First-principles data

Within r²SCAN, Ca1 Cu1 Ge3 Pd2 Sr1 (P1) is found to have an average distance between Sr and its 14 nearest neighbours of 3.299 Å.